We ran SevenNet-l3i5 (machine-learned potential) on V3CrAl2C2 (P3m1) and found that its compression modulus is 167 GPa.
We ran PET-OMat-S (machine-learned potential) on In2NSb (Pmc21) and found that its arithmetic mean of the Voigt and Reuss shear moduli is 21.30 GPa, its VRH-averaged elastic modulus E is 57.10 GPa, its Poisson's ratio from the Hill-averaged bulk and shear moduli is 0.341, its v_L (polycrystal) is 3.775 km/s, its transverse wave speed c_T in a polycrystalline solid is 1.856 km/s and its Debye temperature Θ_D from the average sound velocity is 213.5 K.
When a neutral Ca vacancy in a sheet of Ca2MnBr6 (27-atom cell) is calculated with MS1, the electron affinity χ is 6.20 eV.
When CaMgP (I4/mmm) is calculated with r²SCAN, the cell volume per atom is 21.2 A^3/atom.
When SnPd7Te8 (P2/m) (intermediate defect pair) is calculated with rev-vdW-DF2 (remark: doubtful: it includes the strain energy of another functional's geometry), the energy of the pair relative to the two isolated defects is -0.207 eV.
When the (11-20) surface of WC-type ruthenium monoboride (d_slab = 9.9 Å) is calculated with GGA-PBEsol, the near-Fermi-level density of states (DOS, window half-width ≈ 0.2 eV) is 0.460 states/eV per atom.
When IrAsSe (P213) is calculated with vdW-DF2, the cell volume per atom is 20.2 A^3/atom.
When the (101) surface of ScVAu4 (P4/mmm) (d_slab = 12.8 Å) is calculated with HSE06, the magnetization M is 0.47 μB per atom.
When Ir2Pt (P-3m1) is calculated with HISS, the near-Fermi-level density of states (DOS, window half-width ≈ 0.2 eV) is 0.750 states/eV per atom and the Fermi-surface average of v_F is 6.702 10⁵ m/s.
When the (010) surface of Ba3LaO4 (C2/m) (d_slab = 7.5 Å) is calculated with HSE06, the theoretical band gap is 0.00 eV.
When the (11-20) surface of Mg4IrPtAl2 (P-6m2) (10.8 Å film) is calculated with r²SCAN, the WF is 4.19 eV.
When nickel(II) oxide (R-3m) is calculated with LDA, the largest atomic spin magnetic moment is 1.157 Bohr magnetons. In experiments on it, the ordered moment is 2 μB (rhombohedral, for Ni, neutron diffraction).